| Compound | Case | Theory | Remark | Log10 of the uptake rate on NH-covered TiN over that on HfO2 (150 °C) | Log10 of the uptake rate on NH-covered TiN over that on HfO2 (250 °C) | Log10 of the uptake rate on NH-covered TiN over that on HfO2 (350 °C) |
|---|---|---|---|---|---|---|
| TiN(111), with a full layer of NH in the places of the next N versus amorphous HfO2 with 6.7 OH per nm² | initial uptake of tetrakis(dimethylamido)hafnium after the inhibitor butanethiol (100 Pa; a layer with a one-molecule gap in each cell wherever it stays), precursor at 10 Pa | transition-state theory on optB88-vdW//r²SCAN+rVV10 (no better than guessing on published processes) | r2SCAN+rVV10 missed its lab check on sticking probabilities; first steps on ideal surfaces, not a film's selectivity; one patch of a glass that a learned potential made; this approach missed its lab check on selectivity; uptake on HfO2 is rough | -6.5 | -6.9 | -6.8 |